When HF/Si(111)-(2×2) (adatoms plus rest atoms) at 7.8 HF nm⁻², from the clean surface (surface unit cell of 1.53 nm²) is calculated with r2SCAN+rVV10 (remark: a rebuilt layer, which a real surface needn't reach; from a provisional projection), the mean F-Si ICOHP (added F bonded to 1 Si) is -8.62 eV and the mean F-Si bond order ICOBI (added F bonded to 1 Si) is 0.68.